Calculated properties

Calculations on ScIn2AlGaN5 in Cm with optB86b-vdW (remark: doubtful: it includes the strain energy of another functional's geometry) yield an excess enthalpy over a mechanical mixture of Cm ScIn2Ga2N5 and Cm ScIn2Al2N5 of 0.426 meV per atom.